compound  symmetry  method  remark  excess enthalpy over a mechanical mixture of I4/mmm RbIF and I4/mmm RbBrF [meV atom⁻¹]
Rb4IBr3F4  Amm2  r2SCAN-L  doubtful: it includes the strain energy of another functional's geometry  -3.896